First-principles data

gas-phase reaction AsH2(OiPr) → AsH3 + Me2CO / CCSD(T)//PBE0-D3(BJ) (remark: not checked against measurements) / ΔH(298 K) of reaction: 23.3 kJ mol⁻¹
gas-phase reaction Cu(P(CH3)3)Cp → CuCp + P(CH3)3 / RPBE//PBE0-D3(BJ) (remark: not checked against measurements) / enthalpy change for the reaction at 298 K: 201.8 kJ mol⁻¹
WF6 + Zn(C2H5)2 → W(C2H5)F5 + Zn(C2H5)F (gas-phase ligand exchange) / PBE0-D3(BJ)//ωB97X-D3(BJ) (remark: not checked against measurements) / molar reaction enthalpy ΔrH at T = 298 K: 38.3 kJ mol⁻¹
the gas-phase abstraction Si(CH3)3(N(CH3)2) + OH → Si(CH2)(CH3)2(N(CH3)2) + H2O / CCSD(T)//ωB97X-D3(BJ) / molar reaction enthalpy ΔrH at T = 298 K: -73.5 kJ mol⁻¹
Zn(C2H4)(C2H5) + HCl abstraction channel of the gas-phase Cl + Zn(C2H5)2 reaction / PW6B95-D3(BJ)//ωB97X-D3(BJ) / molar reaction enthalpy ΔrH at T = 298 K: -47.0 kJ mol⁻¹
gas-phase reaction MoO2Et2 → MoO2HEt + C2H4 / ωB97M-V//PBE0-D3(BJ) (remark: not checked against measurements) / ΔH(298 K) of reaction: 120.1 kJ mol⁻¹ / Gibbs free energy of reaction at 298 K and 1 bar: 79 kJ mol⁻¹ / Gibbs free energy of reaction at 500 K and 1 bar: 50 kJ mol⁻¹ / Gibbs free energy of reaction at 700 K and 1 bar: 21 kJ mol⁻¹
the gas-phase ligand exchange Cu(acac)2 + SiH2Cl2 → Cu(acac)Cl + SiH2ClOC(CH3)(CHC(CH3)(O)), acac: acetylacetonate / r2SCAN-D4//ωB97X-D3(BJ) (remark: not checked against measurements) / molar reaction enthalpy ΔrH at T = 298 K: 33.5 kJ mol⁻¹
the gas-phase abstraction SiH3CH3 + OH → SiH2CH3 + H2O / ωB97M-V//ωB97X-D3(BJ) / molar reaction enthalpy ΔrH at T = 298 K: -98.4 kJ mol⁻¹ / Gibbs free energy change for the reaction at 100 °C and 1 bar: -105.0 kJ mol⁻¹ / Gibbs free energy change for the reaction at 200 °C and 1 bar: -106.7 kJ mol⁻¹ / Gibbs free energy change for the reaction at 300 °C and 1 bar: -108.4 kJ mol⁻¹ / Gibbs free energy change for the reaction at 400 °C and 1 bar: -110.0 kJ mol⁻¹